First-principles data

Compound & Symmetry & Case & Functional & Remark & Result \\
\hline
Mn$_4$SiC$_2$As & P-6m2 & - & DFT (PBEsol) & not the ground state & formation energy -0.17 eV/atom \\
layered perovskite Sr$_2$Nb$_2$O$_7$ & Cmc2$_1$ & -1.6% strain applied along the [001] axis & DFT (PBEsol) & - & electron effective mass 0.85 m_e \\
AgMnF3 & Pm-3m & on the lattice of AgZnF3 & DFT (r2SCAN) & - & magnetic moment 0.97 μB/atom \\
NaAu$_2$As & Cmcm & - & PET-MAD-S 1.6+D3(BJ) (machine-learned potential) & - & volume 21.7 Å³/atom \\
BaLa2Co & R-3m & - & DFT (PBEsol) & - & density of states within about 0.2 eV of the Fermi level 0.909 states/eV per atom; mean Fermi velocity 3.123 10⁵ m/s; shear modulus (Hill average) 8.80 GPa; Young's modulus (Hill average) 23.15 GPa; elastic constant C11 41.97 GPa; elastic constant C12 15.58 GPa \\
AgAuNiSn & P3m1 & at 5 GPa & rSCAN & doubtful & mean Fermi velocity 6.443 10⁵ m/s \\
SbAl$_4$PAs$_4$ & Imm2 & - & DFT (r2SCAN) & - & volume 24.3 Å³/atom \\
Sr$_2$GaTaO$_6$ & I4/m & - & HSE06@PBE & - & computed band gap 6.02 eV \\